Q: What does r²SCAN give for F replacing O in cubic Y2O3 (spin magnetic moments of 1 and 0 μB in charge states 0 and -1, respectively, metastable in charge state -1) (remark: a lower electronic state was found; one charge would lose its carrier to a band; such energies were too low in their lab check)?
A: The optical ionization energy (vertical) for electron detrapping from charge -1 is 0.70 eV.

Q: What does HSE06 ΔSCF on r2SCAN geometries give for a defect pair of interstitial N and Nb replacing Hf in monoclinic HfO2 [P21/c] (charge +2, atom: O with 1 N at 1.44 Å, 2 Hf at 2.16 to 2.41 Å and 1 Nb at 2.19 Å, 1.4 Å from the defect) (remark: such values missed their lab check)?
A: The O 1s core-level shift relative to the same site in the perfect crystal is 2.98 eV and the O 1s core-level shift with respect to the site-averaged pristine bulk value is 2.72 eV.

Q: What does r2SCAN ΔSCF on HSE06 geometries give for an O atom (bonded to 3 Hf at 1.99 to 2.24 Å; 3.6 Å from the defect's centre; 3.1 Å into the amorphous HfO2 from the interface) at interstitial O (charge +2; 5.4 Å into the amorphous HfO2 from the interface) in a stack of amorphous HfO2 on amorphous SiO2 (remark: atoms' shifts narrowly missed their lab check; one small model of the interface; includes a wider rearrangement of the stack)?
A: The O 1s CLS vs. mean BE inside defect-free a-HfO2 is -0.33 eV.

Q: What does rev-vdW-DF2 give for SiCl4 adsorbed on Si-terminated NbSi2(10-12) precovered with 6.5 Br per nm² (1.53 nm² cell) (remark: this method missed its lab check on clean surfaces; the surface itself rearranges)?
A: The surface binding energy of the adsorbate, Eb (negative if bound) is -0.35 eV and the shift in adsorption energy vs. the clean surface (positive if weaker) is 0.05 eV.